First-principles data

- low-density a-InGaZnO4 (ρ = 4.75 g/cm³), O atom (bonded to 1 In, 1 Ga and 1 Zn at 1.86 to 2.09 Å), pristine, quenched model 5: HSE06 on r²SCAN geometries (remark: such values missed their lab check; a learned potential made the glass) quadrupole coupling C_Q of ¹⁷O 5.70 MHz